Computed values

[PBE0] barium strontium tin oxide (Ba₂SrSn₃O₉) (space group C2/m), using the Ba₂SrTi₃O₉ cell parameters: calculated min. direct gap = 5.227 eV